First-principles data

compound  space group  system  method  result
Ru3NbTaTi  Pmm2, no. 25  (001) in-plane biaxial strain of -0.75%  DFT-PBEsol  longest distance from Ta to its first shell of neighbours 3.296 Å; strain normal to the (001) plane 0.999 %
TaLaN2O  Fmmm, no. 69  +1% [010] uniaxial strain  DFT-r2SCAN  longest distance from Ta to its first shell of neighbours 2.081 Å; mean transverse strain -0.229 %
Nb2TaC3  Immm, no. 71  -  DFT-PBE  longest distance from Ta to its first shell of neighbours 2.238 Å
NbTaSe3  P21/m, no. 11  -1.5% [010] uniaxial strain  DFT-PBE  longest distance from Ta to its first shell of neighbours 2.741 Å; mean transverse strain 0.362 %
NbTaLu2O8  Immm, no. 71  +1.2% [001] uniaxial strain  DFT-r2SCAN  longest distance from Ta to its first shell of neighbours 2.041 Å; mean transverse strain -0.116 %
NbTaN2  Pmm2, no. 25  (001) in-plane biaxial strain of +2%  DFT-PBEsol  longest distance from Ta to its first shell of neighbours 2.245 Å; strain normal to the (001) plane -1.055 %
Nb3TaO8  Pmmm, no. 47  -  DFT-r2SCAN  longest distance from Ta to its first shell of neighbours 2.055 Å
Ta2O5  Cmmm, no. 65  +0.75% [010] uniaxial strain  DFT-PBEsol  longest distance from Ta to its first shell of neighbours 2.211 Å; mean transverse strain -0.214 %
Mo3TaSe8  Imm2, no. 44  (010) in-plane biaxial strain of +1%  PBE+D3(BJ)  longest distance from Ta to its first shell of neighbours 2.574 Å; strain normal to the (010) plane -0.421 %
ScTaAl2  Pmn21  -  DFT-PBEsol  longest distance from Ta to its first shell of neighbours 2.966 Å
TaWN2  Imm2  +1.5% biaxial strain in the (001) plane  DFT-PBE  longest distance from Ta to its first shell of neighbours 2.235 Å; strain normal to the (001) plane -0.880 %
NbTaC2  C2/m, no. 12  -0.8% [001] uniaxial strain  DFT-r2SCAN  longest distance from Ta to its first shell of neighbours 2.235 Å; mean transverse strain 0.199 %
Ta2TiSi6  C222, no. 21  +1.6% [100] uniaxial strain  DFT-PBEsol  longest distance from Ta to its first shell of neighbours 2.800 Å; mean transverse strain -0.202 %
TaNbO5  Pm  +2.4% biaxial strain in the (001) plane  DFT-PBEsol  longest distance from Ta to its first shell of neighbours 2.131 Å; strain normal to the (001) plane -1.458 %
NbTa5C6  Pmmm, no. 47  (001) in-plane biaxial strain of -0.75%  DFT-PBEsol  longest distance from Ta to its first shell of neighbours 2.223 Å; strain normal to the (001) plane 0.453 %
CuTa  C2/m, no. 12  -0.5% [100] uniaxial strain  DFT-PBEsol  longest distance from Ta to its first shell of neighbours 3.091 Å; mean transverse strain 0.218 %